DFT results

| Crystal | Space group | Functional | Result |
|---|---|---|---|
| Al₂CuIr₂CoV₂ | #115 | DFT (r2SCAN) | single-crystal elastic constant C11 369 GPa; single-crystal elastic constant C12 96.3 GPa; single-crystal elastic constant C13 198 GPa; single-crystal elastic constant C33 267 GPa; single-crystal elastic constant C44 140 GPa; single-crystal elastic constant C66 36.9 GPa |
| Rh₂LaSb | #166 | DFT (r2SCAN) | single-crystal elastic constant C11 167 GPa; single-crystal elastic constant C12 75.4 GPa; single-crystal elastic constant C13 71.0 GPa; single-crystal elastic constant C33 112 GPa; single-crystal elastic constant C44 15.7 GPa; single-crystal elastic constant C14 -8.3 GPa |